| formula | symmetry | method | compression modulus [GPa] |
|---|---|---|---|
| Li4Cu3Ni3Te2O16 | R32, No. 155 | r2SCAN | 121 |